NbSi$_{2}$Ti [Immm, No. 71] | vdW-DF2 (remark: doubtful: it includes the strain energy of another functional's geometry) | formation energy per atom -0.1 eV/atom
Hf$_{2}$Ti$_{3}$Y$_{2}$Zr [Fmm2, No. 42] | AM05 | formation energy per atom 0.2 eV/atom
Al$_{2}$PSb [Cm, No. 8] | GGA-PBE | formation energy per atom -0.3 eV/atom
Cr$_{2}$In [I4/mmm, No. 139] | DFT-LDA (remark: doubtful: it includes the strain energy of another functional's geometry) | formation energy per atom 0.3 eV/atom
epsilon-FeSi [P213] | GGA-PBEsol | formation energy per atom -0.6 eV/atom [measured: formation enthalpy -78.659 kJ/mol (298 K)]
Hf$_{3}$O$_{12}$Sr$_{4}$Zr [P4/m, No. 83] | SevenNet-0 (machine-learned potential) | formation energy per atom -3.4 eV/atom
MgCd2S3 [Imm2] | GGA-PBE (remark: doubtful: it includes the strain energy of another functional's geometry) | formation energy per atom -0.9 eV/atom
Lu$_{2}$OS$_{5}$Y$_{2}$ [C2, No. 5] | MACE-MPA-0 (machine-learned potential) | formation energy per atom -2.3 eV/atom
rhombohedral BiI$_{3}$ [R$\bar{3}$, No. 148], freestanding sheet, 1-layer slab | PBEsol+D3 (remark: doubtful: it includes the strain energy of another functional's geometry) | formation energy per atom -0.7 eV/atom
scheelite-type O$_{4}$RbTc | SevenNet-l3i5 (machine-learned potential) | formation energy per atom -1.7 eV/atom
3R-NbS$_{2}$ [R3m, No. 160] | rev-vdW-DF2 | formation energy per atom -1.2 eV/atom [measured: NbS2 (phase not stated): formation enthalpy -356 kJ/mol (298.15 K)]
GaInSeTe [P3m1, No. 156] | DFT-LDA | formation energy per atom -0.4 eV/atom
HfN$_{6}$Ti$_{3}$Zr$_{2}$ [Cm, No. 8] | r²SCAN | formation energy per atom -1.9 eV/atom
Ta2O5 [Cmmm] | RPBE (remark: doubtful: it includes the strain energy of another functional's geometry) | formation energy per atom -2.7 eV/atom [measured: Ta2O5 (phase not stated): formation enthalpy -486 kcal/mol, or -3.011 eV/atom (298 K)]
N$_{6}$Nb$_{4}$TaV [P$\bar{6}$2m, No. 189] | GGA-PBE (remark: doubtful: it includes the strain energy of another functional's geometry) | formation energy per atom -1.2 eV/atom
In4SbAs3 [P-43m] | PET-OMat-S+D3(BJ) (machine-learned potential) | formation energy per atom -0.1 eV/atom